Computed values

cubic Sr2CdSeO6 (Fm-3m), in the unit cell of Ba2CdSeO6 / PBEsol / G_VRH: 33.70 GPa / isotropic Young's modulus in the Voigt–Reuss–Hill (VRH) scheme: 90.61 GPa / single-crystal elastic constant C11: 174.1 GPa / single-crystal elastic constant C12: 58.47 GPa / single-crystal elastic constant C44: 23.12 GPa / Voigt-Reuss-Hill Poisson ratio ν_VRH: 0.344
Fe6PtPdIr2 (P4mm) / MACE-MPA-0 (machine-learned potential) (remark: not the ground state) / G_VRH: 78.92 GPa / isotropic Young's modulus in the Voigt–Reuss–Hill (VRH) scheme: 205.9 GPa / single-crystal elastic constant C11: 288.0 GPa / single-crystal elastic constant C12: 65.81 GPa / single-crystal elastic constant C13: 162.2 GPa / single-crystal elastic constant C33: 236.3 GPa
cubic Ta3Ni (Pm-3n), in the unit cell of Ta3Ru / PET-OMat-S (machine-learned potential) / G_VRH: 66.91 GPa / isotropic Young's modulus in the Voigt–Reuss–Hill (VRH) scheme: 175.8 GPa / single-crystal elastic constant C11: 286.9 GPa / single-crystal elastic constant C12: 92.92 GPa / single-crystal elastic constant C44: 51.98 GPa / Voigt-Reuss-Hill Poisson ratio ν_VRH: 0.314
RbB3S5 (P1) / PET-OMat-S (machine-learned potential) / G_VRH: 9.07 GPa / isotropic Young's modulus in the Voigt–Reuss–Hill (VRH) scheme: 23.66 GPa / Voigt-Reuss-Hill Poisson ratio ν_VRH: 0.305 / longitudinal acoustic velocity (polycrystalline average): 3.818 km/s / polycrystalline transverse sound velocity: 2.022 km/s / Debye temperature Θ_D from the average sound velocity: 236.1 K
trigonal TaMoCN (P3m1) / PET-OMat-S (machine-learned potential) / G_VRH: 203.1 GPa / isotropic Young's modulus in the Voigt–Reuss–Hill (VRH) scheme: 505.5 GPa / single-crystal elastic constant C11: 558.4 GPa / single-crystal elastic constant C12: 175.4 GPa / single-crystal elastic constant C13: 205.7 GPa / single-crystal elastic constant C33: 701.4 GPa
orthorhombic Mo5CoPd3Pt (Pmm2) / MACE-MPA-0 (machine-learned potential) / G_VRH: 106.3 GPa / isotropic Young's modulus in the Voigt–Reuss–Hill (VRH) scheme: 277.8 GPa / Voigt-Reuss-Hill Poisson ratio ν_VRH: 0.306 / longitudinal acoustic velocity (polycrystalline average): 5.694 km/s / polycrystalline transverse sound velocity: 3.008 km/s / Debye temperature Θ_D from the average sound velocity: 407.0 K
tetragonal Fe3Pb (P4mm) / MACE-MPA-0 (machine-learned potential) (remark: not the ground state; doubtful) / G_VRH: 51.14 GPa / isotropic Young's modulus in the Voigt–Reuss–Hill (VRH) scheme: 136.5 GPa / highest phonon frequency at q = 0 for the cell used in the calculation: 177.5 1/cm / Voigt-Reuss-Hill Poisson ratio ν_VRH: 0.335 / longitudinal acoustic velocity (polycrystalline average): 4.421 km/s / polycrystalline transverse sound velocity: 2.205 km/s
monoclinic AgMnI4 (C2) / MACE-MPA-0 (machine-learned potential) (remark: not the ground state) / G_VRH: 3.06 GPa / isotropic Young's modulus in the Voigt–Reuss–Hill (VRH) scheme: 7.92 GPa / highest phonon frequency at q = 0 for the cell used in the calculation: 203.3 1/cm / Voigt-Reuss-Hill Poisson ratio ν_VRH: 0.295 / longitudinal acoustic velocity (polycrystalline average): 1.538 km/s / polycrystalline transverse sound velocity: 0.829 km/s